Task: estimate the DFT (r2SCAN) result for Zr4Al2SbP (Pm) (-1.5% biaxial strain in the (001) plane).
Answer: electronic density of states near the Fermi level (within about 0.2 eV) 0.327 states/eV per atom

Q: What does DFT (LDA) give for NbMoTiVSi4 (Pmm2) (-2.4% biaxial strain in the (010) plane)?
A: The electronic density of states near the Fermi level (within about 0.2 eV) is 0.520 states/eV per atom, the strain energy is 12.59 meV per atom and the direction-averaged in-plane stress σ_ip (positive for tension) is -6.334 GPa.